Simulation summary

Formula  Symmetry  Case  lab value  Theory  Remark  Result
Si₂N₂O  #36  -  refractive index 1.855 (sinoite, at 589 nm, middle principal value)  HSE06+BSE  -  optical reflectance for 589 nm light 9.134 %; n at 589 nm 1.866
Nb2RhCo2  P4/mbm  neutral Nb-on-Rh antisite, 30-atom cell, from the pure elements  -  PET-OMat-S (machine-learned potential)  -  defect formation enthalpy ΔHf 0.87 eV
Ru₂Pt₅AgAl₇  #8  Si_Al (site 4 of 7), site fraction 1/21  -  DFT-r2SCAN  -  lattice constant a 6.863 Å; lattice constant b 3.990 Å; c lattice constant 19.10 Å; average bond length at the dopant site (10 nearest neighbors) 2.819 Å; lattice volume change on a per-atom basis 0.306 %
HfNbTi₂O₈(010)  #65  slab thickness = 10.0 Å  -  HISS  doubtful  theoretical E_gap 0.98 eV
Mg₃Ir₂RhSn₃  #189  Mg_Sn⁰, 27-atom supercell, elemental reference states  -  optB88-vdW  doubtful: it includes the strain energy of another functional's geometry  defect formation enthalpy ΔHf -0.32 eV
Rb₂NiF₅  #123  -  -  MS1  -  largest single-site spin moment (m_max) 0.917 μB
SnSi9  I-4  -  -  DFT-PBEsol  -  theoretical largest Eg near the Fermi energy 0.488 eV; theoretical E_LUMO − E_HOMO 0.488 eV
FeIrB  #43  V_B⁰, supercell of 24 atoms  -  DFT-PBEsol  -  mean density of states in a window of roughly ±0.4 eV centred on EF 0.741 states/eV per atom; electron spin polarization in an energy window around EF -32.54 %; net spin magnetic moment per cell 20.11 μB; largest single-site spin moment (m_max) 2.646 μB
Ti2Pt2GaSb  I-42d  (110) surface, 8.6 Å film  -  DFT-r2SCAN  -  E_vac − EF 4.22 eV
SrCaSi  P31m  neutral Ca-on-Sr antisite, 27-atom cell, from the pure elements  -  PBEsol+D3(BJ)  doubtful: it includes the strain energy of another functional's geometry  defect formation enthalpy ΔHf 0.17 eV
AsS  #12  Br_S, site fraction 1/24  -  DFT (LDA)  -  mean density of states in a window of roughly ±0.4 eV centred on EF 0.185 states/eV per atom
In5Ga2As2Sb5  R3m  neutral Sb-on-In antisite (site 3 of 5), 42-atom cell  -  DFT (LDA)  -  mean density of states in a window of roughly ±0.4 eV centred on EF 0.124 states/eV per atom
NaMg₂InSe₄(100)  #121  slab thickness = 9.4 Å  -  BEEF-vdW  doubtful: it includes the strain energy of another functional's geometry  surface formation energy 0.62 J/m^2
Rb3LuSc2Po6  C2/m  -  -  DFT-r2SCAN  -  V/N 37.6 Å³ per atom
Au₂Cu  #139  -  -  EAM (force field)  -  V/N 14.9 Å³ per atom
Zn₂HfO₄(010)  #55  slab thickness = 14.4 Å  -  DFT-HSE06  -  theoretical E_gap 4.52 eV